Calculated properties

Q: What does HSE06-D3(BJ)//r2SCAN+rVV10 with a ωB97M-V cluster correction give for the etch step (*Ge)GeF3 + F(g) → *Ge• + GeF4(g) (F• breaking the last Ge-Ge back bond; once the site has reacted with 2 F2) on Ge(110) capped by a monolayer of F, one on each topmost Ge (in-plane supercell area: 1.36 nm2) (remark: r2SCAN+rVV10 missed its lab check on barriers; no saddle was found; other bonds change too; semilocal DFT tends to lower or remove radicals' barriers)?
A: The max_(i<j) (Ej − Ei) along the reaction path, including desorption is 0.42 eV.

Q: What does RPBE//r2SCAN+rVV10 give for the etch step (*O)2SiF2 + HCl(g) + NH3(g) → (*O)SiClF2 + *OH + NH3(g) (HCl breaking the Si-O back bond, with NH3 as the proton's relay; once the site has reacted with 1 HF) on hydroxylated α-cristobalite SiO2(101) (4.9 OH/nm², single silanols) (lateral cell size: 1.63 nm²) (remark: r2SCAN+rVV10 missed its lab check on barriers; a better way to the gas may need less; a higher saddle may lie on the way; a proton is already shared or passed in the adsorbed state; the saddle covers only a later part of the step)?
A: The ΔE_overall (maximum of later-state minus earlier-state energy, incl. desorption) is 1.65 eV.